{"formula": "an adlayer of acac on Ir(100)", "case": "1.86 nm² cell, acac: acetylacetonate", "xc": "r2SCAN+rVV10//rev-vdW-DF2", "remark": "not checked against measurements", "mean formation energy per adsorbate (4.3 per nm², against CH4(g), H2O(g) and H2(g)) [eV]": 5.16}
{"formula": "α-alumina", "case": "nearest-neighbor Y_Al–Y_Al pair, charge 0, atom: O with 2 Al at 1.81 to 1.94 Å and 2 Y at 2.06 to 2.22 Å, 2.1 Å from the defect", "xc": "r2SCAN ΔSCF", "remark": "such values missed their lab check", "core-level O 1s binding-energy shift (relative to the perfect crystal) [eV]": -0.76, "initial-state part of the O 1s shift (relative to the perfect crystal) [eV]": -0.53, "final-state (screening) part of the O 1s shift (relative to the perfect crystal) [eV]": -0.23}
{"formula": "rutile titanium dioxide", "sg": "P42/mnm", "case": "Rh_Ti center, charge 0, spin 1/2, about C2h symmetry, nucleus: O with 1 Rh at 1.95 Å and 2 Ti at 1.98 to 1.99 Å, 1.95 Å from the atom with the most spin, mean of 2 alike", "xc": "PBEsol on HSE06 geometries", "isotropic ¹⁷O hyperfine coupling a [MHz]": -2.14, "axial ¹⁷O hyperfine coupling b (A∥ = a + 2b) [MHz]": -15.0, "quadrupole coupling eQVzz/h of ¹⁷O [MHz]": -4.01, "net spin on the atom (in its Voronoi cell) [electrons]": 0.098}
{"formula": "solvated second intermediate (INT2) in OH⁻ cleavage of the Si-Si bond of cluster SiF3-SiH2SiH3 (Si model) in aqueous solution", "case": "3 further explicit waters, etchant at 1 mol/L, associative path; at this point: adduct", "xc": "B3LYP-D4/C-PCM", "Si-Si distance (bond to the leaving group) [Å]": 2.348, "Si-O distance (new bond) [Å]": 1.673, "angle between the new bond and the bond to the leaving group [degrees]": 121}